DFT results

DFT-r2SCAN predicts that the (0001) facet of vanadium gallium carbide V3Ga2C2 (space group P6_3/mmc, hexagonal) has a work function of 4.41 eV.
DFT-r2SCAN predicts that the magnesium zinc oxide Mg4Zn7O11 (space group R-3m, rhombohedral) has an energy of formation of -2.07 eV/atom.
r2SCAN+rVV10 predicts that the actinium iodide AcI3 (space group P2_1/m, monoclinic) has a shear modulus of 8 GPa and a Young's modulus of 20 GPa.
DFT-r2SCAN gives intermetallic Pd2GaSn3 (space group I-42d, tetragonal) a volume of 21.4 Å³/atom.
DFT-r2SCAN predicts that Cu3Se (space group I-43d) has a density of 7.61 g/cm³, an energy above competing phases of 202 meV/atom, a cohesive energy of 3.47 eV/atom and a states at Fermi level of 0.35 per eV per atom.
DFT-r2SCAN gives Ti8TaW11N20 (space group Pm) a bulk modulus of 360 GPa.
DFT-r2SCAN gives CaNi2O4 (space group Cmcm) (remark: the magnetic order is undecided) a largest atomic moment of 0.92 μB, a magnetisation of 0.34 T, a size of the spin polarisation at Fermi level of 100 % and a lead of parallel spins over the best other order of 4 meV per magnetic atom.
r2SCAN+rVV10 predicts that Pr3KC2Te3 (space group C222_1, orthorhombic) (remark: 4f moments left out) has a net moment of 0.00 μB/atom.